Simulation summary

- Rb2LiIrI6 in P-3m1, at 1 GPa: PET-OMAD-S (machine-learned potential) (remark: without LO-TO splitting) highest-frequency Γ mode without LO–TO splitting 258 cm^-1
- In₂Sn in C2/m: SOGGA11 formation enthalpy -0.04 eV/atom